r²SCAN ΔSCF on r²SCAN+rVV10 geometries gives a Cl atom (in CH3Cl2Si; bonded to Si; one of 2 alike) of reacted SiMeCl3 (split into CH3Cl2Si (on Si) and Cl (on Si)) on Si(100)-p(2×2) (clean, buckled dimers) (coverage = 0.85/nm2) (remark: not checked against measurements; other products may be lower) a core-level Cl 2p3/2 binding-energy shift (relative to Cl bonded to Si in gaseous SiMeCl3) of -1.57 eV, an initial-state part of the Cl 2p3/2 shift (relative to Cl bonded to Si in gaseous SiMeCl3) of 0.17 eV and a final-state (screening) part of the Cl 2p3/2 shift (relative to Cl bonded to Si in gaseous SiMeCl3) of -1.74 eV.